A surface Mo atom (bonded to 10 Mo, and to Si of the adsorbate; level with the adsorbate-free surface's top heavy atom) beside reacted SiF4 (split into F3Si (on Mo) and F (on Mo)) on pristine Mo(110) (θ = 0.89 nm⁻²) was studied in r2SCAN ΔSCF on r2SCAN+rVV10 geometries (remark: its lab check passed, but had no case like this; other products may be lower), where its Mo 3d5/2 BE (vs. E<sub>F</sub>, one-point calibration to experiment) equals 227.48 eV, its E<sub>B</sub>(Mo 3d5/2) − E<sub>B</sub>(substrate Mo 3d5/2) equals -0.41 eV, its initial-state component of the Mo 3d5/2 binding energy shift with respect to the substrate line equals -0.36 eV and its Mo 3d5/2 final-state shift vs. the substrate line equals -0.05 eV.